Calculated properties

At the r2SCAN+U shifted to the HSE06 gap level, FeNb2O6 (Pbcn) shows a RI at 589 nm (along a) of 2.53, a refractive index along the b axis at 589 nm of 2.35 and a refractive index at 589 nm for light polarized along c of 2.49.
According to r²SCAN, Fe2NPSr (Cmcm) has a ⟨V_Bader⟩(Sr) of 15.4 Å3, a ⟨V_Bader⟩(Fe) of 11.8 Å3, a ⟨V_Bader⟩(P) of 19.9 Å3 and a ⟨V_Bader⟩(N) of 13.6 Å3.
According to r2SCAN+rVV10, CdS5Sr2U (Cmc21) has an opposite-spin valence band edge below the VBM of 1.45 eV and an opposite-spin conduction band edge above the CBM of 0.59 eV.
At the HSE level, AuNiS2 (R-3m) shows a theoretical electronic band gap of 0.00 eV.
According to r²SCAN, KO8PrSe2 (P21/c) has a C11 of 48.1 GPa, a C12 of 24.0 GPa, a C13 of 28.3 GPa, a C22 of 98.2 GPa, a C23 of 21.3 GPa and a C33 of 96.9 GPa.
At the r2SCAN+U level, Sr2MnCmO6 (P21/c) shows a size of the spin moment per manganese atom with spin-orbit interaction included of 2.86 μ_B, an abs(m_s) on Cm (SOC) of 5.32 μ_B and a net spin magnetic moment including spin–orbit interaction of 8.83 μB per formula unit.
At the r2SCAN+rVV10 level, BiBr6CsHg (P312) shows an electron mass m* in the basal (ab) plane of 1.0 m_0 and a c-axis electron effective mass of 0.98 m_0.
At the r2SCAN+rVV10 level, AgGaIBr3 (P1) shows an electron density-of-states effective mass of 0.41 m_0, a conduction band effective density of states N_c at 300 K of 6.7e+18 cm⁻³, a CB1–CB2 separation of 1.52 eV, a valence-band hole effective mass of 1.9 m_0, a density of states effective mass of holes of 4.7 m_0 and a 300 K effective density of valence-band states N_V of 2.6e+20 cm⁻³.
According to r2SCAN+rVV10, Ba6NPtSb2 (P21/c) has a volume per atom of 36.8 A^3/atom.
At the r²SCAN level, SrCu3Ga2 (Cmcm) shows a bulk modulus B_0 of 77 GPa.
According to r2SCAN+rVV10, Cs2I6InSb (R-3) has an optical reflectivity R at 450 nm of 22 %, an optical reflectivity R at 550 nm of 30 %, an optical reflectivity R at 633 nm of 45 % and an optical reflectivity R at 650 nm of 44 %.
According to r²SCAN, Bi3O10P2 (P-1) has a n(Bi 6s) per atom summed over filled states of 1.7, a band center ε_6s − E_F of occupied Bi states of -7.84 eV, a n(Bi 6p) per atom summed over filled states of 1.3, a band center ε_6p − E_F of occupied Bi states of -3.76 eV, a n(P 3p) per atom summed over filled states of 1.0 and a band center ε_3p − E_F of occupied P states of -4.93 eV.
At the r2SCAN+rVV10 level, Br4Cs2O2U (P21/c) shows a bulk modulus B_0 of 15 GPa.
According to r2SCAN+U, C6Ca3Fe2MgO18 (P-1) has a C44 of 41.4 GPa, a C55 of 39.4 GPa, a C66 of 45.0 GPa, a C14 of -20.2 GPa, a C15 of -6.2 GPa and a C16 of -14.4 GPa.
According to r2SCAN+rVV10, RbBaUSe4 (I4mm) has a volume per atom of 34.5 A^3/atom.
According to r²SCAN, YTaIr (Imma) has an average imaginary part of the interband relative permittivity (800–2500 nm) of 32.
At the r2SCAN+rVV10 level, BeSeO4·4H2O (Cmce) shows a hole effective mass along the c axis of 2.0 m_0 and a hole eff. mass (a direction) of 20 m_0.
At the r²SCAN level, Al2LaMg9 (I41/amd) shows a width of the photon-energy range with hyperbolic dispersion of 0.00 eV and an average imaginary part of the interband relative permittivity (800–2500 nm) of 66.
At the r2SCAN+rVV10 level, Ga4GeSb2Se (I-42m) shows a principal component of the electric field gradient at the selenium site of -3.12 ×10²¹ V/m² and a selenium electric field gradient (EFG) asymmetry parameter of 0.00.
At the r²SCAN level, Ga5Ni2Sr (Immm) shows a ΔH_f of -0.46 eV atom⁻¹.
According to r²SCAN, VCoNiZn (P4mm) (remark: elastically unstable) has a C11 of 201 GPa, a C12 of 207 GPa, a C13 of 150 GPa, a C33 of 225 GPa, a C44 of 104 GPa and a C66 of 136 GPa.
According to r²SCAN, the 99Ru Mössbauer spectrum of BaRuGe2 (P21/m) has a Ru Mössbauer shift δ (w.r.t. Ru metal) of -0.44 mm/s, a quadrupole coupling eQV_zz at the Ru site of -0.13 mm/s, a principal component of the electric field gradient at the ruthenium site of -1.68 ×10²¹ V/m² and a ruthenium electric field gradient (EFG) asymmetry parameter of 0.55.
At the r²SCAN level, LiCuU2O2Se2 (P-4m2) shows an electron mass m* in the basal (ab) plane of 0.56 m_0 and a c-axis electron effective mass of 4.0 m_0.
According to r2SCAN+rVV10, Bi2N2Se3 (P-1) has an E above hull of 103 meV atom⁻¹, a crystal binding energy relative to isolated atoms of 3.48 eV atom⁻¹, a volumetric mass density of 5.80 g/cc and a ΔH_f (incl. SOC) of -0.153 eV atom⁻¹.
At the r²SCAN level, Ir5RhV2 (Amm2) shows a worst-axis ρ_0λ of 14.6 ×10⁻¹⁶ Ω m².
At the r2SCAN+rVV10 level, La6As2P3Te (C2/m) shows a real part ε_1 of the complex permittivity for 633 nm light of 9.1 and an ε_2 at 633 nm of 7.4.
At the r2SCAN shifted to the HSE06 gap level, AcClO6P2 (C2/c) shows a direct absorption edge (α = 1 μm⁻¹) of 6.31 eV, a theoretical excess of the optical onset over the energy gap of 0.33 eV, a direct absorption edge (α = 10 μm⁻¹) of 7.35 eV, an α_dir(589 nm) of 0.00 per μm and an ideal solar conversion efficiency of a 0.5 micron thick PV cell without phonon-assisted absorption of 0.0 %.
According to r²SCAN, argyrodite-type Ag7AsS6 has an energy separation between the two highest valence bands of 0.00 eV.
According to r²SCAN, Ca2Cu3AgSb4 (P-4m2) has a principal component of the electric field gradient at the calcium site of 1.05 ×10²¹ V/m², a calcium electric field gradient (EFG) asymmetry parameter of 0.02, a magnitude of C_Q(Ca) of 1.03 MHz, a Ca NQR frequency ν_NQR (highest line) of 0.222 MHz, a principal component of the electric field gradient at the silver site of -1.77 ×10²¹ V/m² and a silver electric field gradient (EFG) asymmetry parameter of 0.00.
According to r²SCAN, SSe2Y3 (Immm) has an Y 4d PDOS at E_F (states/eV/Y atom) of 0.75, a Se 4p PDOS at E_F (states/eV/Se atom) of 0.075 and a S 3p PDOS at E_F (states/eV/S atom) of 0.059.
According to r2SCAN+rVV10, AgGeInS4 (I-4) has a C16 of -0.1 GPa.
At the r2SCAN+rVV10 level, BaCa2Cl8Pb (P2/m) shows a volume per atom of 30.6 A^3/atom.